Formula & Symmetry & Theory & Result \\
\hline
orthorhombic Sc$_4$CuGaO & Cmcm & r²SCAN & ε$_2$^inter(3 eV) 11; ε$_2$^inter(5 eV) 7.0 \\
tetragonal GaCrAsO$_6$ & P4$_2$nm & r²SCAN+U & basal-plane hole effective mass 2.1 m_e; m$_h$* along c 2.8 m_e \\